Computed values

Compound, Space group, Functional, Remark, Result
ZrSnO4, Pmn21, r²SCAN+rVV10, -, "hole mass in the heaviest direction 1.99 mₑ; holes' distance to the next band at their edge 0.64 eV; electrons' least distance to the next band, among the states near their edge 1.13 eV; holes' least distance to the next band, among the states near their edge 0.31 eV"
hexagonal lithium cadmium borate, -, r2SCAN, -, "hole mass in the heaviest direction 2.58 mₑ; holes' distance to the next band at their edge 0.60 eV; electrons' least distance to the next band, among the states near their edge 2.14 eV; holes' least distance to the next band, among the states near their edge 0.41 eV; distance from the electrons' edge to the other spin's 0.00 eV; distance from the holes' edge to the other spin's 0.00 eV"
CdP4 (cadmium tetraphosphide), No. 14, r2SCAN, -, "hole mass in the heaviest direction 0.77 mₑ; holes' distance to the next band at their edge 0.62 eV; electrons' least distance to the next band, among the states near their edge 0.35 eV; holes' least distance to the next band, among the states near their edge 0.53 eV; distance from the electrons' edge to the other spin's 0.00 eV; distance from the holes' edge to the other spin's 0.00 eV"
Ga3SbSe2Br2, No. 44, "a calculation of effective masses (r²SCAN on HSE06's structure, without spin-orbit coupling)", or more, hole mass in the heaviest direction 50 mₑ
CaPbBr4, P21/c, r2SCAN, -, "hole mass in the heaviest direction 2.17 mₑ; holes' distance to the next band at their edge 0.46 eV; electrons' least distance to the next band, among the states near their edge 0.09 eV; holes' least distance to the next band, among the states near their edge 0.36 eV; mean mass of the heavier carrier in r2SCAN 0.99 mₑ; ratio of the heavier carrier's mean mass to the lighter one's in r2SCAN 1.18"
CaIn2Te3I2, No. 156, r²SCAN+rVV10, or more, hole mass in the heaviest direction 50 mₑ
HfZrSe2S4, No. 6, r²SCAN+D4, or more, hole mass in the heaviest direction 50 mₑ
sinoite (disilicon dinitride oxide), -, r2SCAN, -, "hole mass in the heaviest direction 5.72 mₑ; holes' distance to the next band at their edge 0.83 eV; electrons' least distance to the next band, among the states near their edge 1.33 eV; holes' least distance to the next band, among the states near their edge 0.37 eV"